First-principles data

Crystal & Method & Log10 of the forward rate constant in s⁻¹ (200 °C, per site at unit coverages) & Log10 of the forward rate constant in s⁻¹ (300 °C, per site at unit coverages) & Log10 of the forward rate constant in s⁻¹ (400 °C, per site at unit coverages) & Log10 of the backward rate constant in s⁻¹ (300 °C, per site at unit coverages) \\
\hline
CCHCHO* + O* -> CCHCO* + OH* on Ru (0001) & harmonic transition-state theory on RPBE//rev-vdW-DF2 & -4.8 & -1.7 & 0.5 & 3.3 \\